HfGeSi4N8 (Pm) by PW91 (remark: doubtful: it includes the strain energy of another functional's geometry) -> alloy formation enthalpy from the Pm parent compounds GeSi2N4 and HfSi2N4 19.59 meV per atom